Calculated properties

* α-Al2O3 with a hydroxylated (0001) facet carrying terminal OH at 5.1 nm⁻² and bridged OH at 5.1 nm⁻², C atom (in C2H8N, which has no bond to the surface; bonded to 3 H and N; one of 2 alike) of reacted HNMe2 (turned into C2H8N (with H from the slab, with no bond to the surface)), surface coverage 0.73 nm⁻²: r2SCAN ΔSCF on r2SCAN+rVV10 geometries (remark: other products may be lower) C 1s core-level binding energy (CLBE, from the surface's pre-adsorption vacuum level, aligned to one measured peak) 292.56 eV
* OH-terminated α-cristobalite SiO2(101) bearing 4.9 single Si–OH groups per square nanometer, C atom (in a molecule with no bond to the surface; bonded to 3 H and Si; one of 3 alike) of intact adsorbed SiMe3(NH2), surface coverage 0.61 nm⁻²: PBEsol ΔSCF on r2SCAN+rVV10 geometries (remark: its lab check passed, but had no case like this) C 1s core-level binding energy (CLBE, from the surface's pre-adsorption vacuum level, aligned to one measured peak) 289.77 eV